With r2SCAN+U, we obtain for Rb3Cu2F7 (I4/mmm) a ΔHf of -2.48 eV atom⁻¹.
With r²SCAN, we obtain for Zn₁₅AgPd₄ (P4/mmm, no. 123) a ΔHf of -0.28 eV atom⁻¹.
With r²SCAN, we obtain for Ga₇Fe₅Zr (Imm2, no. 44) a ΔHf of -0.24 eV atom⁻¹.
Calculations on C₂₂H₂₀Mn₂N₄O₁₂P₂ (P1̄, no. 2) with r2SCAN+rVV10 yield a ΔHf of -0.61 eV atom⁻¹.
Calculations on NpLa₃Sr₂N₆ (C2/m, no. 12) with r²SCAN yield a ΔHf of -1.39 eV atom⁻¹.
With r²SCAN, we obtain for K2Be2Si3O9 (P21/c) a ΔHf of -2.90 eV atom⁻¹.
With r2SCAN+rVV10, we obtain for CuCeLi₂Cl₈ (P1̄, no. 2) a ΔHf of -1.80 eV atom⁻¹.
Calculations on PdCs₂As₂ (Cmcm, no. 63) with r2SCAN+rVV10 yield a ΔHf of -0.66 eV atom⁻¹.
Calculations on AlRe₃Sc₂ (P6₃/mmc, no. 194) with r²SCAN yield a ΔHf of -0.44 eV atom⁻¹.
With r²SCAN, we obtain for PdCaSi₂ (Cmcm, no. 63) a ΔHf of -0.66 eV atom⁻¹.
With r²SCAN, we obtain for IrLiTeO₆ (P3̄1c, no. 163) a ΔHf of -1.12 eV atom⁻¹.
With r²SCAN, we obtain for PdSe (P42/mbc) a ΔHf of -0.39 eV atom⁻¹.
Calculations on PtRhNi (Cmcm, no. 63) with r²SCAN yield a ΔHf of -0.05 eV atom⁻¹.
Calculations on Fe₈CrSc₃ (R3m, no. 160) with r²SCAN yield a ΔHf of -0.09 eV atom⁻¹.
Calculations on CuIr₂Ni (I4̄m2, no. 119) with r²SCAN yield a ΔHf of 0.06 eV atom⁻¹.
With r²SCAN, we obtain for SrMnPdGe2 (I-4m2) a ΔHf of -0.62 eV atom⁻¹.